Computed values

L1₁-ordered PtCu, (11-20) slab, 8.2 Å film | DFT (LDA) | work function φ 5.2 eV